Calculated properties

compound, space group, theory, F adsorption energy (HSE06+D4) [eV]
CaCdHf2O6(11-20) surface, "R-3, no. 148", the study of adsorption in HSE06+D4 (starting from r2SCAN's structures), 0.10
Sr2Be3Al2O8(120) surface, "Pmn2_1, no. 31", the study of adsorption in HSE06+D4 (starting from r2SCAN's structures), 0.34
BaAl2O4(0001) surface, "R-3m, no. 166", the study of adsorption in HSE06+D4 (starting from r2SCAN's structures), 1.69
ScAlO3(100) surface, "C2/m, no. 12", the study of adsorption in HSE06+D4 (starting from r2SCAN's structures), 2.33
ScInAl2O6(100) surface, "P2_1/m, no. 11", the study of adsorption in HSE06+D4 (starting from r2SCAN's structures), 2.71
SrZnHf2O6(0001) surface, "R-3, no. 148", the study of adsorption in HSE06+D4 (starting from r2SCAN's structures), 2.45